Simulation summary

When a surface F atom (bonded to Al; 0.1 Å below the adsorbate-free surface's top heavy atom; F-Al 1.67 Å; one of 2 alike) beside intact adsorbed aniline on partially F-terminated AlN(0001) (three F to every four top Al atoms) (coverage 1.00 × 10¹⁴ cm⁻²) is calculated with r2SCAN ΔSCF on r2SCAN+rVV10 geometries (remark: its lab check passed, but had no case like this; the slab has an unscreened polarization field; the slab's own field lowers the top's lines by roughly 0.55 eV against the substrate's; a bond of the surface opens), the EB(F 1s) (adsorbate-free surface E_vac = 0, calibrated to one experimental line) is 690.71 eV. When the dissociation of adsorbed CH3CH(CH3)OH into adsorbed CH3C(CH3)OH and H on Ru(0001) with 1.3 preadsorbed ethylbenzene molecules per nm² (1.59 nm² cell, PhEt: ethylbenzene) is calculated with rev-vdW-DF2 (remark: this method missed its lab check on clean surfaces' barriers), the barrier height from the adsorbed reactant to the transition state is 0.76 eV. We ran HSE06 on r2SCAN geometries on an In atom (with a share of the trapped electrons; neighbours O at 2.15, 2.24, 2.25 and 2.37 Å; nearest metal Ga at 2.76 Å; 2.87 Å from the defect) at interstitial H (charge -1; as a hydroxyl; nearest metals Zn at 2.4 Å, In at 2.6 Å, In at 2.7 Å, Ga at 2.9 Å and Zn at 2.9 Å) in amorphous phase of In-Ga-Zn-O with 1:1:2 cation stoichiometry (remark: such values missed their lab check, which had only other elements; a learned potential made the glass; it may ionize in a larger cell; metals trap two of the electrons, and in HSE06 such forms are almost never as stable as charge +1; includes a lasting rearrangement of the glass; the sign means little, as η is near 1) and found that its ¹¹⁵In nuclear quadrupole coupling constant (C_Q) is -234 MHz and its electric-field-gradient (EFG) asymmetry η is 0.83. We ran transition-state theory on HSE06-D3(BJ)//r2SCAN+rVV10 on the ligand transfer F* + SiCl3(CH3) → Cl* + SiFCl2(CH3), which hands Cl to the added Zr atom (originally bonded to 6 F) on β-ZrF4(100) bearing one additional ZrF4 unit (1.54 nm² surface cell) (remark: r2SCAN+rVV10 missed its lab check on barriers) and found that its log10 of the gas-surface reaction rate per open site in s⁻¹ at 1 Torr and 150 °C, gas phase as the initial state is -2.5, its log10 of the gas-surface reaction rate per open site in s⁻¹ at 1 Torr and 250 °C, gas phase as the initial state is -2.0, its log10 of the gas-surface reaction rate per open site in s⁻¹ at 1 Torr and 350 °C, gas phase as the initial state is -1.7, its log10 of the surface reaction rate constant in s⁻¹ at 150 °C, from the adsorbed state is 3.4, its log10 of the surface reaction rate constant in s⁻¹ at 250 °C, from the adsorbed state is 5.0 and its log10 of the surface reaction rate constant in s⁻¹ at 350 °C, from the adsorbed state is 6.1. We ran HSE06 on an Al vacancy near the heterointerface of Al0.25Ga0.75N grown pseudomorphically on GaN(0001) (3.5 Å into the Al0.25Ga0.75N from interface 2, the N-face (000-1) of GaN against Al0.25Ga0.75N, site bonded to 4 N) (remark: one site in one model) and found that its net spin magnetic moment in charge state 0 is 3 μ_B, its minimum N–N distance across the vacancy (q = 0) is 3.44 angstrom and its maximum on-site spin moment from Hirshfeld partitioning, on N, charge state 0 is 0.62 μ_B. We ran r²SCAN on the (C_{Ge}–C_{Ge}) defect complex in germanium-I (spin-polarized, total moment 0 μB at charge state -2 and 1 μB at charge state -3, not the lowest-energy structure but a metastable one at charge state -2) (remark: the pair isn't bound at some charges) and found that its mass-weighted atomic displacement between the relaxed -2 and -3 charge states is 1.70 amu^½ Å and its maximum displacement of any atom between the q = -2 and q = -3 geometries is 0.08 angstrom. We ran DD-PBE0 on r2SCAN geometries on a single Y interstitial in amorphous SiO2 containing one OH group for every six Si atoms (q = +2, midgap Fermi level, mean over the most stable site in each supercell) (remark: not checked against measurements; the glass is a bond-switching model) and found that its solution energy relative to a free Y atom is -6.00 eV. When an ordered alloy formed by replacing 1 out of every 16 W atoms with Cu in W (tungsten) (space group Im-3m) (W15Cu (Pm-3m), neutral cell, [100] uniaxial tension with lateral and shear stresses relaxed) is calculated with r²SCAN, the ΔV/V0 at 13.8% tensile strain is 4.0 %, the ΔV/V0 at 15% tensile strain is 4.1 %, the ΔV/V0 at 16.2% tensile strain is 4.0 % and the ΔV/V0 at 17.5% tensile strain is 4.0 %.